amorphous SiO2 surface with Si-CH3 species at an areal density of 4.1 nm⁻², O atom (in C3H6O2; bonded to C, and to Si of the surface) of reacted EtCOOH (turned into C4H9O2 (with CH3 from the slab, on Si)), surface coverage 0.69 nm⁻² by HSE06 ΔSCF on r2SCAN+rVV10 geometries (remark: its lab check passed, but had no case like this; one small patch, and a learned potential made the glass; other products may be lower) => binding energy Eb of the oxygen 1s level with respect to the vacuum level of the surface without adsorbates (calibrated to one measured line) 537.00 eV, ΔEB(O 1s) relative to the substrate line -0.27 eV
clean AlN(10-10), O atom (bonded to Mo) of intact adsorbed MoO2Cl2, surface coverage 1.08 nm⁻² by HSE06 ΔSCF on r2SCAN+rVV10 geometries (remark: its lab check passed, but had no case like this; partly dissociated, with a bond stretched by over 18%; at best metastable, as a reacted form is lower; less sure, as electrons probably drifted into a level that the hole pulls down) => binding energy Eb of the oxygen 1s level with respect to the vacuum level of the surface without adsorbates (calibrated to one measured line) 536.35 eV
bare Cu(111), O atom (bonded to C, and to Cu of the surface) of intact adsorbed EtCOOH, coverage 1.14 per nm² by RPBE ΔSCF on r2SCAN+rVV10 geometries (remark: its lab check passed, but had no case like this) => EB(O 1s) (EF = 0, calibrated to one experimental line) 532.10 eV
Si(100)-(2×1) with one OH and one H coadsorbed on each dimer in a non-alternating arrangement along the row, surface O atom (bonded to H and Si, and to Hf of the adsorbate; 0.1 Å below the adsorbate-free surface's top heavy atom) beside intact adsorbed Hf(OMe)4, surface coverage 0.85 nm⁻² by r2SCAN ΔSCF on r2SCAN+rVV10 geometries (remark: its lab check passed, but had no case like this) => binding energy Eb of the oxygen 1s level with respect to the vacuum level of the surface without adsorbates (calibrated to one measured line) 537.40 eV